Simulation summary

Formula	Space group	Theory	Remark	Formation enthalpy [eV/atom]
GaAl₆NSb₆	Cm, monoclinic	r2SCAN	-	-0.24
TiAgSi2	P4/nmm	r2SCAN	-	-0.20
BiSb₃S₆	C2/c, monoclinic	r2SCAN	doubtful: it includes the strain energy of another functional's geometry	-0.01
SbGa₃P₄	P3m1, trigonal	MS2	doubtful: it includes the strain energy of another functional's geometry	-0.12
CsTlZn₂P₂	P3̄m1, trigonal	LDA	-	-0.24
IrPt₄Ni₃	I4/mmm, tetragonal	BEEF-vdW	-	-0.03
C₁₆H₁₄IN₃S₂	P1, triclinic	PBEsol+D3(BJ)	doubtful: it includes the strain energy of another functional's geometry	0.01
ScZrN2	P4/mmm	TM	-	-2.00
Au₂AgCu₂In₂	C2/m, monoclinic	LDA	doubtful: it includes the strain energy of another functional's geometry	-0.02
Ba₄AsI₅	Immm, orthorhombic	SOGGA	-	-1.77
BaNb₂O₆	Pmma, orthorhombic	vdW-DF2	doubtful: it includes the strain energy of another functional's geometry	-3.21
CoRu	P-3m1	HSE06	doubtful	-0.04
CdIn2GeAs4	I-42m	SCAN	doubtful: it includes the strain energy of another functional's geometry	-0.22
Ca₂IrAlO₆	C2/m, monoclinic	r2SCAN	-	-2.49
RbCuCrTe₂	I4̄m2, tetragonal	MACE-MPA-0 (machine-learned potential)	-	-0.40
Y₂PbC	P6₃/mmc, hexagonal	MS0	-	-0.62